{"compound": "In-Zn-O in the amorphous phase (In:Zn at. ratio 1:3)", "system": "O atom (bonded to 1 In and 3 Zn; 2.69 Å from the defect) at interstitial H (charge +1; as a hydroxyl; nearest metals Zn at 2.5 Å, Zn at 2.5 Å, Zn at 2.6 Å, Zn at 2.6 Å and Zn at 2.6 Å)", "method": "LAK on r2SCAN geometries", "remark": "such values missed their lab check; a learned potential made the glass; includes a lasting rearrangement of the glass", "¹⁷O C_Q [MHz]": 2.88}
{"compound": "amorphous SiO2 with 4.1 OH per nm²", "system": "reaction OH* + HexSH → C6H13S* + H2O (HexSH = hexanethiol), 1.45 nm² cell", "method": "r2SCAN+rVV10", "remark": "this method missed its lab check on barriers; one patch of a glass that a learned potential made; the slab has a lower form", "barrier height measured from the adsorbed state [eV]": 1.53, "transition-state level, with the zero of energy at the separated reactants [eV]": 0.49}